Within GGA-PBEsol, a (110)-oriented surface of tetragonal O4SnV (No. 109) (6.9 Å film) (remark: doubtful) is found to have a surface energy per unit area of 0.8 J/m².
A (010)-oriented surface of orthorhombic Cl2SiSr3 (No. 71) (13.2 Å film) was studied in TM, where its conduction band minimum below the vacuum level equals 1.6 eV.
Within optB88-vdW, monoclinic MoNb2S8W (No. 6) is found to have an average DOS within approximately ±0.4 eV of the Fermi level of 0.500 states/eV per atom.
cubic CrRu (No. 221) was studied in r2SCAN-L, where its atomic volume equals 13 A^3/atom.